Crystal & Space group & Theory & Volume [Å³ per atom] \\
\hline
Bi3 Ga1 O6 & Cmc2$_{1}$, no. 36 & r2SCAN+rVV10 & 15.0 \\